DFT results

We ran MS1 on a neutral Ti vacancy in Sr2TiAlO6 (Fm-3m) (40-atom cell, from the pure elements) (remark: doubtful: it includes the strain energy of another functional's geometry) and found that its E_form is 17.01 eV.

We ran r2SCAN+D3(BJ) on a neutral missing phosphorus atom (V_P) in Ga2InPAs2 (Cm, No. 8) (vs. pure elements, 36 atoms/cell) (remark: doubtful: it includes the strain energy of another functional's geometry) and found that its E_form is 3.34 eV.

When neutral antisite rhodium on the ruthenium sublattice (Rh_Ru) (next to 5 Rh and 7 Ru) in Rh3Ru4 (P63/m, No. 176) (Ru-rich environment, 28 atoms per supercell) is calculated with DFT-r2SCAN, the E_form is 0.10 eV.

When a neutral missing tantalum atom (V_Ta) (site 1 of 2) in Ta3Ba2NaO9 (P-3m1, No. 164) (vs. pure elements, 30 atoms/cell) is calculated with DFT-r2SCAN, the E_form is 5.25 eV.